MnPa2MoO8 (I-4m2); r2SCAN+U; molybdenum 4d occupation number per atom: 3.7; VBM-referenced center of mass of the occupied Mo 4d partial DOS: -3.68 eV; oxygen 2p occupation number per atom: 4.7; VBM-referenced center of mass of the occupied O 2p partial DOS: -3.49 eV
tetragonal BeSiSb2 (I-42d); r2SCAN+rVV10 shifted to the HSE06 gap; refractive index perpendicular to the c axis at 589 nm: 4.16; refractive index for 589 nm light polarised parallel to the c-axis: 4.10
tetragonal Ag2BeSiSe4 (I-4); DFT (r2SCAN); CBM effective mass: 0.18 m₀
tetragonal ordered In0.8Ga0.2Br (I4/m); r2SCAN+rVV10; Ga NQCC (absolute value): 6.87 MHz; highest zero-field quadrupole resonance frequency of the Ga nuclei: 3.44 MHz
monoclinic Sb3O4F (P2_1/c); r2SCAN shifted to the HSE06 gap; photon energy at which the direct absorption coefficient reaches 1 μm⁻¹: 4.08 eV; calculated absorption onset energy minus bandgap: 0.09 eV; photon energy at which the direct absorption coefficient reaches 10 μm⁻¹: 4.51 eV; optical absorption coefficient for vertical transitions at a wavelength of 589 nm: 0.00 per μm; photovoltaic efficiency limit of a 0.5 μm film from direct optical transitions: 0.0 %
tetragonal MgPdPt2B (P4/mmm); DFT (r2SCAN); volume-specific absorption cross-section σ_abs/V of a small sphere in H₂O (400–700 nm): 19 μm²/μm³; volume-specific absorption cross-section σ_abs/V of a small sphere in H₂O (700–1350 nm): 5.9 μm²/μm³
half-Heusler MnIrSb; DFT (r2SCAN); CIE L*: 69; a* value: 4; b*: -8; CIELAB chroma C*: 9
orthorhombic Ta2NbB4 (Immm); DFT (r2SCAN) (remark: metallic, and in good metals electrons carry most of the heat); electronic thermal conductivity κe at 300 K estimated using the Wiedemann-Franz law: 78 W m⁻¹ K⁻¹; bulk-to-shear modulus ratio: 1.35; speed of longitudinal sound waves: 7.25 km s⁻¹; shear-wave speed cs: 4.43 km s⁻¹; Debye-averaged speed of sound: 4.89 km s⁻¹; Debye temperature: 668 K; κ_min: 1.9 W m⁻¹ K⁻¹
Cs3KOs2O8 (P-3m1); DFT (r2SCAN); formation energy relative to the convex hull: 20 meV atom⁻¹; E_coh: 4.52 eV atom⁻¹; theoretical density: 5.20 g/cm³; ΔHf (incl. SOC): -1.532 eV atom⁻¹
tetragonal BaMg2NiZn (P4/mmm); DFT (r2SCAN); unscreened Drude plasma energy: 3.33 eV; lowest of the three principal unscreened plasma energies: 3.14 eV; energy of the lowest-lying plasmon: 9.92 eV; absorptance averaged over the solar spectrum in the opaque limit: 52 %; VLT (10 nm film): 24 %; energy width ΔE of the hyperbolic window: 0.00 eV
tetragonal V2Ni9Sn (P4/mmm); DFT (r2SCAN); DOS at EF: 0.70 per eV per atom
monoclinic LaPtAuSn2 (P2_1/m); DFT (r2SCAN); volume: 23.4 Å^3/atom
tetragonal Sr2FeO3Br (P4/nmm); hybrid DFT (HSE06); calculated Eg (direct): 3.94 eV
α-KAl(NH2)4; DFT (r2SCAN); shear modulus: 8.7 GPa; Young's modulus E: 22.1 GPa; Poisson's ratio ν: 0.28; theoretical density: 1.53 g/cm³; bulk modulus: 16.5 GPa; universal anisotropy factor AU: 0.59; vs measured: KAl(NH2)4 (α, orthorhombic): density 1.45 g/cm³
CeGe2O6 (C2/c); DFT (r2SCAN); germanium 4p occupation number per atom: 0.9; VBM-referenced center of mass of the occupied Ge 4p partial DOS: -3.48 eV; oxygen 2p occupation number per atom: 4.9; VBM-referenced center of mass of the occupied O 2p partial DOS: -1.71 eV
RbLaTiO4 (P4/nmm); DFT (r2SCAN); hole effective mass in the ab plane: 6.2 m₀; hole effective mass along the c axis: 21 m₀